SevenNet-l3i5+D3(BJ) (machine-learned potential) run on Cu2HgTiSSe3 (Cm), +1.5% shear strain between [001] and [010] (remark: without LO-TO splitting) finished: highest phonon wavenumber at q = 0 (without LO–TO splitting) = 411 1/cm
r2SCAN run on Pb2Fe2OS2F2 (I4/mmm), on the lattice of Ba2Fe2OS2F2 (remark: without LO-TO splitting) finished: highest phonon wavenumber at q = 0 (without LO–TO splitting) = 430 1/cm
r2SCAN run on Fr₂NbOF₅ (I4mm), -4.5% uniaxial deformation along [100] (remark: without LO-TO splitting) finished: highest phonon wavenumber at q = 0 (without LO–TO splitting) = 888 1/cm
PET-MAD-S 1.6 (machine-learned potential) run on In₃BP₂As₂ (Amm2) (remark: without LO-TO splitting) finished: highest phonon wavenumber at q = 0 (without LO–TO splitting) = 551 1/cm
PET-OMAD-S (machine-learned potential) run on TaNb₂AsBi₂ (Imm2) (remark: without LO-TO splitting) finished: highest phonon wavenumber at q = 0 (without LO–TO splitting) = 241 1/cm
PBEsol run on Zn2GaNO2 (Cmc21) (remark: without LO-TO splitting) finished: highest phonon wavenumber at q = 0 (without LO–TO splitting) = 702 1/cm
r2SCAN run on AgC₂N₃ (Pnma), +2% equibiaxial strain in (001), other strain components zero (remark: without LO-TO splitting) finished: highest phonon wavenumber at q = 0 (without LO–TO splitting) = 2352 1/cm
LDA run on Pb₂SSe (I4₁/amd) (remark: without LO-TO splitting) finished: highest phonon wavenumber at q = 0 (without LO–TO splitting) = 190 1/cm
PBEsol run on CuAl₃P₂Se₂ (P4̄m2), (001) in-plane biaxial strain of +2% (remark: without LO-TO splitting) finished: highest phonon wavenumber at q = 0 (without LO–TO splitting) = 429 1/cm
SOGGA run on TiTaMoAl (F4̄3m) (remark: without LO-TO splitting) finished: highest phonon wavenumber at q = 0 (without LO–TO splitting) = 335 1/cm
EAM (force field) run on Ta₄Au (Fmmm), (010) in-plane biaxial strain of -1% (remark: doubtful: it relaxed to a cell whose proportions differ from the given one's by over 8%; without LO-TO splitting) finished: highest phonon wavenumber at q = 0 (without LO–TO splitting) = 170 1/cm
LDA run on Rb₃ClBr₂ (P3̄m1) (remark: without LO-TO splitting) finished: highest phonon wavenumber at q = 0 (without LO–TO splitting) = 148 1/cm